DFT results

[r2SCAN+U and HSE06] MnYF7 (P2_1/c): ω_LO,max = 729 cm-1